Calculated properties

With DFT (r2SCAN), we obtain for the pyrite-type ZnS2 (210) surface (outermost layer half a plane of Zn, subsurface S) a Δz of surface Zn (positive away from the slab center) of -0.84 Å.
With r2SCAN with HSE06 band edges, we obtain for In on Sn's site in TiSn2O4 [P42/mbc] a 300 K emission peak width (FWHM) for capture of a CBM electron by the 0 charge state of 0.47 eV.